DFT results

Q: What does DFT (r2SCAN) give for CuEr2Ge6 [Amm2] (remark: 4f levels left out)?
A: The calculated band gap is 0.00 eV.

Task: estimate the r2SCAN+rVV10 result for Sc5GeTe5 [C2/m].
Answer: ρλ along the worst axis 44.5 ×10⁻¹⁶ Ω m²